Simulation summary

Compound  Case  Method  Minimum interatomic distance between O of the adsorbed molecule and H of the inhibitor layer [Å]  net charge of the adsorbed molecule by Bader charge analysis [e]
bare TiN(100)  W(CO)6 adsorbed on a full inhibitor layer of aniline (bound by aniline → C6H6N* + ½ H2; 4.5 per nm²), less one molecule per cell,, 1.78 nm² cell  r²SCAN+rVV10  2.46  -0.05